ordered GaP<sub>0.375</sub>As<sub>0.375</sub>Sb<sub>0.25</sub> (Pm, No. 6), strained +3.6% in shear between [001] and [010] by PET-MAD-S 1.6 (machine-learned potential) => strain-induced change in total energy 2.964 meV per atom, shear stress 1.161 GPa
Ga<sub>3</sub>P<sub>2</sub>Sb (I-4m2, No. 119), -3% (110) biaxial strain by PET-MAD-S 1.6+D3(BJ) (machine-learned potential) => strain-induced change in total energy 15.22 meV per atom, mean in-plane normal stress in the tension-positive convention -3.736 GPa
Ti3Nb2N5 (R-3m), -1.6% biaxial strain in the (10-10) plane by PET-OMAD-S (machine-learned potential) => strain-induced change in total energy 7.669 meV per atom, mean in-plane normal stress in the tension-positive convention -7.816 GPa
SiC (P6<sub>3</sub>mc, No. 186), +1.6% (0001) biaxial strain, out-of-plane dimension fixed by GFN1-xTB (tight binding) => strain-induced change in total energy 9.124 meV per atom, mean in-plane normal stress in the tension-positive convention 7.816 GPa
LaYAl<sub>2</sub>O<sub>6</sub> (R32, No. 155), -2.4% (0001) biaxial strain, out-of-plane dimension fixed by PBE (remark: doubtful) => strain-induced change in total energy 20.52 meV per atom
CuAu-I ordered In<sub>0.5</sub>Ga<sub>0.5</sub>As, -1.5% (001) biaxial strain by vdW-DF-C09 => strain-induced change in total energy 3.183 meV per atom, mean in-plane normal stress in the tension-positive convention -1.354 GPa
AlSb (F-43m, No. 216), -3% [111] uniaxial strain by PBE => strain-induced change in total energy 7.637 meV per atom, uniaxial tensile stress (negative in compression) -2.662 GPa
ordered W<sub>0.5</sub>Mo<sub>0.5</sub>O<sub>3</sub> (Pmm2, No. 25), under uniaxial strain of +3% in the [100] direction, other dimensions fixed by PET-OMat-S (machine-learned potential) => strain-induced change in total energy 18.66 meV per atom, uniaxial tensile stress (negative in compression) 13.42 GPa
SnBiSbTe<sub>4</sub>, two-dimensional crystal, +3% in-plane uniaxial strain perpendicular to the shortest lattice vector by PET-OMat-S (machine-learned potential) => strain-induced change in total energy 3.748 meV per atom, σ<sub>2D</sub> (uniaxial, tensile positive) 1.633 N/m
Hg<sub>6</sub>S<sub>2</sub>Se<sub>3</sub>Te (P3m1, No. 156), +1% (0001) biaxial strain by Stillinger-Weber (force field) => strain-induced change in total energy 1.422 meV per atom, mean in-plane normal stress in the tension-positive convention 0.817 GPa
zinc-blende BP, -4.5% (111) biaxial strain by GFN1-xTB (tight binding) => strain-induced change in total energy 69.46 meV per atom, mean in-plane normal stress in the tension-positive convention -22.39 GPa
CSi<sub>3</sub> (P3m1, No. 156), -0.5% [0001] uniaxial strain by Tersoff (force field) => strain-induced change in total energy 0.325 meV per atom, uniaxial tensile stress (negative in compression) -1.433 GPa
HfGeSi<sub>4</sub>N<sub>8</sub> (I-4, No. 82), +1.5% [001] uniaxial strain by PBEsol => strain-induced change in total energy 0.648 meV per atom, uniaxial tensile stress (negative in compression) 1.407 GPa
PtSSe (C2/m, No. 12), -1.6% (001) biaxial strain by LDA => strain-induced change in total energy 6.556 meV per atom, mean in-plane normal stress in the tension-positive convention -3.765 GPa
TaW<sub>6</sub> (C2/m, No. 12), -2.4% (001) biaxial strain by CHGNet 0.3.0 (machine-learned potential) => strain-induced change in total energy 11.71 meV per atom, mean in-plane normal stress in the tension-positive convention -4.981 GPa
ordered Sn<sub>0.25</sub>Ge<sub>0.25</sub>Si<sub>0.5</sub>O<sub>2</sub> (Imm2, No. 44), +1% [010] uniaxial strain by rigid-ion Morse (force field) => strain-induced change in total energy 1.114 meV per atom, uniaxial tensile stress (negative in compression) 3.714 GPa
rutile TiO<sub>2</sub>, +2% [001] uniaxial strain by MACE-MPA-0 (machine-learned potential) => strain-induced change in total energy 4.409 meV per atom, uniaxial tensile stress (negative in compression) 6.568 GPa
W<sub>2</sub>MoS<sub>5</sub>Se (Cm, No. 8), under uniaxial strain of +2% in the [010] direction, other dimensions fixed by PET-MAD-S 1.6+D3(BJ) (machine-learned potential) => strain-induced change in total energy 5.408 meV per atom, uniaxial tensile stress (negative in compression) 4.620 GPa
TaPtS<sub>4</sub>, two-dimensional crystal, isotropic in-plane strain of +3% by PET-MAD-S 1.6 (machine-learned potential) => strain-induced change in total energy 15.22 meV per atom, mean normal membrane stress (tension positive) 2.182 N/m
TlInN2 (P3m1), -1% biaxial strain in the (10-10) plane by PBEsol => strain-induced change in total energy 2.123 meV per atom, mean in-plane normal stress in the tension-positive convention -1.887 GPa
orthorhombic tridymite (SiO<sub>2</sub>) (C222<sub>1</sub>, No. 20), +1% (001) biaxial strain by PBEsol => strain-induced change in total energy 0.293 meV per atom, mean in-plane normal stress in the tension-positive convention 0.594 GPa
ScAlO<sub>3</sub> (Cm, No. 8), +1.5% (100) biaxial strain by PBEsol => strain-induced change in total energy 3.066 meV per atom, mean in-plane normal stress in the tension-positive convention 3.086 GPa
Sn2GeSi3N8 (C2), -1.6% biaxial strain in the (001) plane by PBE => strain-induced change in total energy 7.744 meV per atom, mean in-plane normal stress in the tension-positive convention -6.522 GPa
ordered HgS<sub>0.5</sub>Te<sub>0.5</sub> (R3m, No. 160), under uniaxial strain of +1.5% in the [11-20] direction, other dimensions fixed by SevenNet-0 (machine-learned potential) => strain-induced change in total energy 1.042 meV per atom, uniaxial tensile stress (negative in compression) 0.685 GPa